{"formula": "bare monoclinic HfO2(001) substrate", "case": "ordered monolayer of the sulfonic acid C4H10O3S (R-SO3H → RSO3* + H*, R = butyl, H* on a surface anion), molecular coverage 3.79 nm⁻², 1 per periodic cell", "xc": "BEEF-vdW on rev-vdW-DF2 geometries", "remark": "this kind of calculation missed its lab check; such changes were mostly too negative", "work function change upon coating (vacuum level shift, no band bending) [eV]": -1.32}